FePtNi2 (space group I4/mmm) was studied in r2SCAN meta-GGA, where its net magnetic moment μ equals 1.25 Bohr magnetons per atom. the (1 0 0) monoclinic Co5Pd2 surface (space group No. 12) (8.4 Å film) was studied in r2SCAN meta-GGA, where its net magnetic moment μ equals 1.49 Bohr magnetons per atom. A (100) slab of Al2Co2Ti (about 11 Å thick, with Cu for the outermost Al) was studied in DFT (PBEsol), where its net magnetic moment μ equals 0.04 Bohr magnetons per atom. Within HISS, a (100) slab of Mg2Ru2Sn (about 10 Å thick (on the ordered crystal's own axes), with Cd for the outermost Mg) (remark: doubtful: the cells may be in different spin or electronic states, so their differences needn't come from the stated change) is found to have a net magnetic moment μ of 0.17 Bohr magnetons per atom. The (110) surface of MnCoPtGa (space group F-43m) (6.3 Å film) was studied in DFT (PBEsol), where its net magnetic moment μ equals 1.22 Bohr magnetons per atom. Within v2-sregTM, tetragonal CaFeMnSi2 (space group No. 119) is found to have a net magnetic moment μ of 0.72 Bohr magnetons per atom. Within TASK, K2IrCl2Br4 (space group C2/m) is found to have a net magnetic moment μ of 0.11 Bohr magnetons per atom. Within DFT-LDA, monoclinic Co2Cu2Ni (space group No. 12) is found to have a net magnetic moment μ of 0.73 Bohr magnetons per atom. Within LDA+U, a (001) slab of ErGeTi (about 8 Å thick) is found to have a net magnetic moment μ of 0.76 Bohr magnetons per atom. The (11-20) facet of rhombohedral copper chromium disulfide (CuCrS2) (space group No. 160) (6.9 Å film) was studied in r2SCAN meta-GGA, where its net magnetic moment μ equals 0.75 Bohr magnetons per atom. Within rMS-RPBEl, CaLaCo4P4 (space group P4/mmm) is found to have a net magnetic moment μ of 0.27 Bohr magnetons per atom. Within BEEF-vdW, the (0 1 0) sigma-nickel diphosphate surface (14.7 Å film) (remark: not the ground state) is found to have a net magnetic moment μ of 0.36 Bohr magnetons per atom. monoclinic CsP2S7V (space group No. 5) was studied in TM, where its net magnetic moment μ equals 0.18 Bohr magnetons per atom. Within r2SCAN meta-GGA, the (1 0 1) tetragonal BaFe2Si2 surface (space group No. 139) (11.4 Å film) is found to have a net magnetic moment μ of 0.78 Bohr magnetons per atom. Within HSE06 hybrid DFT, the (1 1 0) orthorhombic NiO4Te surface (space group No. 74) (6.4 Å film) (remark: not the ground state) is found to have a net magnetic moment μ of 0.11 Bohr magnetons per atom. A (100) slab of Co4Ge6Ti (about 9 Å thick (on the ordered crystal's own axes)) was studied in DFT (PBEsol), where its net magnetic moment μ equals 0.10 Bohr magnetons per atom. Within r2SCAN meta-GGA, a (001) slab of IrScTi (about 8 Å thick (on the ordered crystal's own axes), with Y for the outermost Sc) is found to have a net magnetic moment μ of 0.16 Bohr magnetons per atom. A sheet of FeNiTe (space group P-3m1) (1 layer) was studied in rVV10 (remark: doubtful: differences from other cells or methods may come from unequal k-meshes, smearings or other settings), where its net magnetic moment μ equals 0.84 Bohr magnetons per atom. Within HSE06 hybrid DFT, trigonal Cu2IrNi3 (space group No. 164) (remark: doubtful) is found to have a net magnetic moment μ of 0.66 Bohr magnetons per atom. rhombohedral Mo3PdSe8 (space group No. 148) was studied in r²SCAN+SOC, where its net magnetic moment μ equals 0.34 Bohr magnetons per atom. the (1 1 0) tetragonal Fe8Zn surface (space group No. 139) (11.9 Å film) was studied in DFT (PBEsol), where its net magnetic moment μ equals 2.04 Bohr magnetons per atom. the (1 0 0) tetragonal CeCuOS surface (space group No. 129) (3.8 Å film) was studied in vdW-DF2, where its net magnetic moment μ equals 0.25 Bohr magnetons per atom. the (1 1 0) cubic CoHfMnNb surface (space group No. 216) (6.5 Å film) was studied in HSE06 hybrid DFT, where its net magnetic moment μ equals 0.76 Bohr magnetons per atom. A 2D sheet of trigonal FMnSe (space group No. 156) (1 layer) was studied in rVV10, where its net magnetic moment μ equals 1.33 Bohr magnetons per atom.